DFT results

According to LDA, the point defect Cd_Pd in orthorhombic UPd₂Si₂ (space group Fmmm, #69) (site fraction 1/12) has a density of electronic states g(E) within roughly 0.4 eV on either side of the Fermi level of 1.525 states/eV per atom, a M_tot per cell of 0.000 Bohr magnetons and a largest single-site spin moment (m_max) of 1.877 Bohr magnetons. According to r2SCAN, the point defect Au_Nb in cubic NbCo₂ (space group Fd3̄m, #227) (site fraction 1/8) (remark: doubtful: the cells may be in different spin or electronic states, so their differences needn't come from the stated change) has a density of electronic states g(E) within roughly 0.4 eV on either side of the Fermi level of 1.049 states/eV per atom and a M_tot per cell of 28.45 Bohr magnetons. According to MS0, the point defect Mg_Zr in AlB2-type zirconium diboride (site fraction 1/8) has a density of electronic states g(E) within roughly 0.4 eV on either side of the Fermi level of 0.131 states/eV per atom. According to PBEsol, the point defect C_Si× (site 2 of 3) in trigonal Hf₂WSi₃C₆ (space group P3m1, #156) (periodic cell with 36 atoms) has a density of electronic states g(E) within roughly 0.4 eV on either side of the Fermi level of 0.222 states/eV per atom.